First-principles data

According to TASK, an Al vacancy near the interface of SiO2 on the polar faces of Al0.25Ga0.75N (1.4 Å inside Al0.25Ga0.75N from its N-polar (000-1) interface with SiO2 (interface 2), bonded to 4 N) (remark: one site in one model; the same calculation in HSE06 missed its lab check) has a (-1/-2) charge transition level above the VBM of Al0.25Ga0.75N of 1.69 eV and a (-2/-3) charge transition level above the VBM of Al0.25Ga0.75N of 2.57 eV.

According to HSE06 hybrid DFT, a Ga dangling bond (backed by three N) with added OH near the interface of Si3N4 on the polar faces of Al0.25Ga0.75N (0.6 Å into the Al0.25Ga0.75N from interface 1, the metal face, (0001), of Al0.25Ga0.75N against Si3N4) (remark: one site in one model; a metastable level; the glass itself may hold the carrier; a lower structure may be missing; the passivant also bonds to other atoms; the carrier is trapped on other atoms nearby; its depth differs with its charge; this method missed its lab check) has a (+2/0) charge transition level above the VBM of Al0.25Ga0.75N of 0.85 eV and a (+1/0) charge transition level above the VBM of Al0.25Ga0.75N of 0.64 eV.